First-principles data

Formula	Symmetry	Case	Theory	Remark	Result	measured
Mo2 Ru1 Ti2	I4/mmm, No. 139	+1.2% uniaxial deformation along [100]	r²SCAN	-	lattice constant c 15.66 Å; density 8.428 g/cm³; mean distance to the nearest neighbour 2.669 Å; shortest distance from Ru to its first shell of neighbours 2.678 Å; longest distance from Ru to its first shell of neighbours 2.678 Å; mean transverse strain -0.261 %	-
Al1 W8	Immm, No. 71	-	SevenNet-0 (machine-learned potential)	-	formation energy -0.05 eV/atom	-
B2 IrAl	-	+0.75% uniaxial deformation along [001]	OFR2	doubtful: the average over energy may be far from the value at the Fermi level itself, and can even change the other way	density of states within about 0.2 eV of the Fermi level 0.325 states/eV per atom	-
Ag7Ni2	Fmmm	-	WC	-	density of states within about 0.2 eV of the Fermi level 0.552 states/eV per atom	-
Mn1 Te2	Fd-3m, No. 227	-	SCAN+rVV10	-	density of states within about 0.4 eV of the Fermi level 0.391 states/eV per atom; largest spin moment on one atom 3.681 μB; energy relative to the R-3m structure 8.04 meV/atom	Mn1 Te2 (cubic, Pa-3): ordered moment = 5 μB (for Mn, 4.2 K)
Ce1 Hg1 Ni1	P-62m, No. 189	-	SevenNet-l3i5 (machine-learned potential)	without LO-TO splitting	highest zone-center phonon frequency 170 cm-1	-
Au1 La1 O3	Pm-3m, No. 221	-	r2SCAN+rVV10	-	density of states within about 0.2 eV of the Fermi level 0.146 states/eV per atom	-
Al2 Lu1 Pt2	P4/nmm, No. 129	-1% uniaxial deformation along [110]	SG4	-	volume 17.5 Å³/atom	-